formula; symmetry; case; method; result
Zn3Sn3Se4Te2; C2/m; -; SevenNet-0 (machine-learned potential); frequency of the lowest Γ-point optical mode (negative values denote imaginary frequencies) -113.0 cm^-1
CoFe2Se4 (cobalt iron selenide); C2/m; -; PET-OMat-S (machine-learned potential); bulk modulus 72 GPa
intermetallic Ta2Ir5RuAl4; I4/mmm; -; PBEsol; DOS within ~0.4 eV of EF 0.392 states/eV per atom
intermetallic MnFeGa; Pnma; -; SevenNet-l3i5 (machine-learned potential); average volume per atom 12.6 Å3/atom
intermetallic Ti5Rh4Co; P4/mmm; -; PBEsol; ΔEf -0.68 eV per atom
WCu2Al8; C2/m; -; PET-MAD-S 1.6 (machine-learned potential); bulk modulus 111 GPa
Rb2VBr5 (rubidium vanadium bromide); I4mm; -; r2SCAN; ΔEf -1.67 eV per atom
Sn2ZrPbO6 (tin zirconium lead oxide); P4mm; -; PBEsol; average electron effective mass 0.36 m₀
GeSeTe; Immm; 4.5 GPa; r²SCAN+D3(BJ); average volume per atom 26.8 Å3/atom
ZrNbSi2Bi2; P4mm; -2.4% strain applied along the [001] axis; r2SCAN; "E_strain 5.041 meV/atom; σ_uniaxial (tensile > 0) -3.351 GPa"
Cu6AlGe (copper aluminum germanide); P4/mmm; -; HISS; theoretical bandgap energy 0.00 eV
As2Te5; C2/m; -; rev-vdW-DF2; average volume per atom 30.7 Å3/atom